Calculated properties

orthorhombic TaW$_7$ (Cmmm) by GFN1-xTB (tight binding) -> lowest optical-branch frequency at the BZ center (negative for an imaginary mode) 41.48 cm⁻¹
WSe$_2$, two-dimensional structure, under an in-plane biaxial strain of +1% by GFN1-xTB (tight binding) -> lowest optical-branch frequency at the BZ center (negative for an imaginary mode) 178.7 cm⁻¹
trigonal PbGe$_7$ (P3m1) by GFN1-xTB (tight binding) -> lowest optical-branch frequency at the BZ center (negative for an imaginary mode) 27.74 cm⁻¹
Hg4TeSe2S (P-42m) by GGA-PBEsol -> lowest optical-branch frequency at the BZ center (negative for an imaginary mode) 12.39 cm⁻¹
tetragonal Ca$_2$H$_2$ClBr (P4mm) by r2SCAN+D3(BJ) -> lowest optical-branch frequency at the BZ center (negative for an imaginary mode) 113.2 cm⁻¹
cubic Cu$_2$O (Pn$\bar{3}$m), under uniaxial strain of +1.5% in the [111] direction by PET-OMat-S (machine-learned potential) -> lowest optical-branch frequency at the BZ center (negative for an imaginary mode) 45.10 cm⁻¹
zinc-blende GaP (F-43m), +1% biaxial strain in the (110) plane by GGA-PBEsol -> lowest optical-branch frequency at the BZ center (negative for an imaginary mode) 347.0 cm⁻¹
tetragonal Pt$_2$CuAl (P4/mmm), under uniaxial strain of +3.6% in the [001] direction, other dimensions fixed by GGA-PBEsol -> lowest optical-branch frequency at the BZ center (negative for an imaginary mode) 83.92 cm⁻¹
Pt3Te2, sheet, -2% biaxial strain in its plane by PET-OMat-S (machine-learned potential) -> lowest optical-branch frequency at the BZ center (negative for an imaginary mode) 36.48 cm⁻¹
orthorhombic PbSnSe$_2$ (Pmm2), at the lattice parameters of PbSnS$_2$ by r²SCAN -> lowest optical-branch frequency at the BZ center (negative for an imaginary mode) -26.84 cm⁻¹
hexagonal Th$_5$Sn$_3$ (P6$_3$/mcm) by SevenNet-l3i5 (machine-learned potential) -> lowest optical-branch frequency at the BZ center (negative for an imaginary mode) 39.03 cm⁻¹
MgCdTe2 (R3m), +1.5% biaxial strain in the (0001) plane by GGA-PBEsol -> lowest optical-branch frequency at the BZ center (negative for an imaginary mode) 32.59 cm⁻¹
2H-ZnSe, +2% (0001) biaxial strain by GGA-PBEsol -> lowest optical-branch frequency at the BZ center (negative for an imaginary mode) 48.63 cm⁻¹
rhombohedral ScZnAlO$_4$ (R3m), -3% (0001) biaxial strain by MACE-MPA-0 (machine-learned potential) -> lowest optical-branch frequency at the BZ center (negative for an imaginary mode) 105.2 cm⁻¹
TaSe$_2$, two-dimensional structure, uniaxial strain ε$_{yy}$ = -1%, y in-plane and ⊥ shortest lattice vector by GGA-PBE -> lowest optical-branch frequency at the BZ center (negative for an imaginary mode) 131.5 cm⁻¹
hexagonal ordered W$_{0.5}$Mo$_{0.5}$Se$_2$ (P$\bar{6}$m2), +2% biaxial strain parallel to (0001), zero out-of-plane strain by rev-vdW-DF2 -> lowest optical-branch frequency at the BZ center (negative for an imaginary mode) 22.11 cm⁻¹
cubic Ga$_3$Li (Pm$\bar{3}$m), -0.8% (111) biaxial strain by GGA-PBE -> lowest optical-branch frequency at the BZ center (negative for an imaginary mode) 90.42 cm⁻¹
orthorhombic MnFePtPd (Cmmm) by MACE-MPA-0 (machine-learned potential) -> lowest optical-branch frequency at the BZ center (negative for an imaginary mode) 73.13 cm⁻¹
monoclinic Si (C2/m), under uniaxial strain of +1.2% in the [100] direction by PET-MAD-S 1.6 (machine-learned potential) -> lowest optical-branch frequency at the BZ center (negative for an imaginary mode) 123.4 cm⁻¹
trigonal ordered Cd$_{0.75}$Hg$_{0.25}$S$_{0.75}$Se$_{0.25}$ (P3m1) by SevenNet-0 (machine-learned potential) -> lowest optical-branch frequency at the BZ center (negative for an imaginary mode) 24.90 cm⁻¹
rutile (TiO$_2$), +3% (100) biaxial strain by rigid-ion Morse (force field) -> lowest optical-branch frequency at the BZ center (negative for an imaginary mode) 215.5 cm⁻¹
hexagonal Ca (P6$_3$/mmc) by CHGNet 0.3.0 (machine-learned potential) -> lowest optical-branch frequency at the BZ center (negative for an imaginary mode) 38.02 cm⁻¹
tetragonal PtS, shear strain of +5.4% between the [110] and [001] directions by GGA-PBEsol -> lowest optical-branch frequency at the BZ center (negative for an imaginary mode) 106.5 cm⁻¹
LiInS2 (Pna21) by GGA-PBEsol -> lowest optical-branch frequency at the BZ center (negative for an imaginary mode) 53.26 cm⁻¹, average high-frequency dielectric constant 5.091, static refractive index n(0) averaged over directions 2.256; vs lab value: refractive index = 2.0609 (at 10600 nm, greatest principal value)